Simulation summary

[DFT-r2SCAN] P substituting for Sc at the coincidence interface of Al3Sc(111) with N-terminated TiN(111), most stable site, one solute atom per 0.87 nm², matched at 1:4 surface cells, rotated by 0°, TiN strained by -3.4% and -3.4% (remark: an idealized interface, with no sites tried inside the TiN): distance from the P solute to the nearest Al atom = 2.41 Å, distance from the P solute to the nearest N atom = 3.19 Å, Bader charge of solute P = -2.24 e, Voronoi polyhedral volume of the P solute atom = 16.3 Å3